crystal; symmetry; system; method; atomic volume [Å^3/atom]
rubidium hexafluorobromate; R-3m; -1.5% equibiaxial strain in (10-10); PET-OMat-S (machine-learned potential); 18